Simulation summary

MgZnGeSiP4 (space group I-4) by r²SCAN+D3(BJ)-ATM → electron effective mass 0.49 electron masses
tetragonal Fe2Co3Pd (space group P4mm), with the lattice vectors of Fe2Co3Ni by PBEsol → density of states within about 0.2 eV of the Fermi level 1.149 states/eV per atom, spin polarisation near the Fermi level -31.97 %, largest spin moment on one atom 2.422 μB
BaTiN2 (space group P4/nmm) by LDA → calculated smallest direct gap 0.671 eV
orthorhombic NbTiSi2 (space group Pmn21) by rMS-RPBEl (remark: doubtful: it includes the strain energy of another functional's geometry) → formation energy -0.66 eV per atom
cubic Mo4GeSn3 (space group P-43m) by SCAN → density of states within about 0.2 eV of the Fermi level 0.270 states/eV per atom, spin polarisation near the Fermi level 9.65 %, largest spin moment on one atom 1.980 μB
β-aluminum titanate, uniaxial strain ε = +2% along [001] by r²SCAN (remark: without LO-TO splitting) → highest zone-center phonon 886 cm⁻¹
orthorhombic InAl3P3As (space group Amm2), P = 0.5 GPa by r²SCAN → longest distance from As to its first shell of neighbours 2.547 Å, change in volume -0.608 %
Mg2Sc3AlO8 (space group R-3m) by HSE06 (remark: doubtful: it includes the strain energy of another functional's geometry) → energy of mixing from MgAl2O4 and MgSc2O4 in the Fd-3m structure 40.99 meV/atom
post-perovskite magnesium metagermanate by r²SCAN → elastic Debye temperature 600.2 K
InRhTe2 (space group R-3m) by r²SCAN → resistivity times mean free path, ρλ (mean over directions) 19.93 10⁻¹⁶ Ω m², resistivity times mean free path, ρλ (in the basal plane) 14.11 10⁻¹⁶ Ω m², resistivity times mean free path, ρλ (along c) 114.8 10⁻¹⁶ Ω m², Poisson's ratio (Hill average) 0.415
orthorhombic Cu2CdGeS2Se2 (space group Fmm2), (001) in-plane biaxial strain of -3.6% by CAM-B3LYP (remark: without LO-TO splitting) → highest zone-center phonon 382 cm⁻¹
monoclinic In2Si2TeS5 (space group Cm) by SevenNet-l3i5+D3(BJ) (machine-learned potential) → shear modulus (Hill average) 16.47 GPa, Young's modulus (Hill average) 42.18 GPa, highest zone-centre vibration of the computed cell 563.5 cm⁻¹, energy of mixing from InSiTe3 and InSiS3 in the P-31m structure 6.591 meV/atom, Poisson's ratio (Hill average) 0.281